Simulation summary

r²SCAN predicts that MnAl2Ga [P42/mnm] (remark: doubtful: it includes the strain energy of another functional's geometry) has a heat of formation of -0.15 eV/atom. GGA-PBEsol predicts that intermetallic Ti4PtZn [P4/mmm] has a heat of formation of -0.44 eV/atom. AM05 gives ZrTiTaGe2 [Cmmm] (remark: doubtful: it includes the strain energy of another functional's geometry) a heat of formation of -0.71 eV/atom. HSE06 gives Tl2TeCl4IBr [I4] a heat of formation of -0.75 eV/atom. r2SCAN+rVV10 gives the tantalum molybdenum oxide Ta2MoO6 [P4_2/mnm] a heat of formation of -2.66 eV/atom. PET-MAD-S 1.6+D3(BJ) (machine-learned potential) gives the francium potassium bromide Fr3KBr4 [Cmmm] (remark: doubtful: it relaxed to a cell whose proportions differ from the given one's by over 8%) a heat of formation of -2.03 eV/atom. LDA predicts that ordered In0.75Ga0.25P0.5Sb0.5 [R3m] (remark: doubtful: it includes the strain energy of another functional's geometry) has a heat of formation of -0.14 eV/atom. PET-MAD-S 1.6 (machine-learned potential) predicts that the magnesium beryllium lead arsenide MgBePb2As4 [I-4] has a heat of formation of -0.17 eV/atom.